DFT results

Sr4GeO3 (Cmcm); DFT (r2SCAN); formation enthalpy: -2.3 eV/atom